Computed values

ordered Sn0.375Ge0.625Se in Cm by PBE0 (remark: doubtful: it includes the strain energy of another functional's geometry) => energy of mixing from SnSe and GeSe in the Pnma structure 3.781 meV/atom